gaseous GeF2Cl, name: chlorodifluorogermyl radical by ωB97M-V//ωB97X-D3(BJ) -> Ge 4s share of the extra electron's orbital in the relaxed anion 33 %, Cl 3p share of the extra electron's orbital in the relaxed anion 26 %, Ge 4p share of the extra electron's orbital in the relaxed anion 21 %, F 2p share of the extra electron's orbital in the relaxed anion 18 %, root-mean-square radius of the extra electron's orbital in the relaxed anion 1.9 Å
gaseous GeF3Cl, name: chlorotrifluorogermane by ωB97M-V//ωB97X-D3(BJ) -> Ge 4s share of the extra electron's orbital in the relaxed anion 36 %, Cl 3p share of the extra electron's orbital in the relaxed anion 25 %, F 2p share of the extra electron's orbital in the relaxed anion 19 %, Ge 4p share of the extra electron's orbital in the relaxed anion 14 %, share of the extra electron's orbital in the relaxed anion that lies outside the free atoms' occupied shells 4 %, root-mean-square radius of the extra electron's orbital in the relaxed anion 1.9 Å